Computed values

| Compound | Case | Method | Remark | Mass-weighted displacement ΔQ between the charge states (+1/-1) [amu^½ Å] |
|---|---|---|---|---|
| interstitial H near the interface of SiO2 on relaxed Si0.75Ge0.25(001) | 0.2 Å into the Si0.75Ge0.25 from interface 1, bonded to 2 Si at charge +1, bonded to 1 Si at charge -1 | HSE06 | one site in one model; its depth differs with its charge; this method missed its lab check; includes rebonding | 8.0 |